1. C10H14 in P2_1/c: r²SCAN+rVV10 theoretical band gap 4.11 eV
2. La6Ge3N2 in I4/mmm: DFT (r2SCAN) colour CIELAB (L*) 69, colour CIELAB (a*) 2, colour CIELAB (b*) -1, colour CIELAB (C*) 2
3. PbCdSn2Br8 in P2/m, recoil-free γ-ray resonance absorption by tin-119: r²SCAN+rVV10 isomer shift against CaSnO3 or SnO2 (Sn) 4.23 mm/s, quadrupole splitting (Sn) 0.15 mm/s, field gradient Vzz (Sn) -1.70 ×10²¹ V/m², field gradient's asymmetry (Sn) 0.71
4. Cs2Sn(NH2)6 in P-3: hybrid DFT (HSE06) theoretical band gap 4.25 eV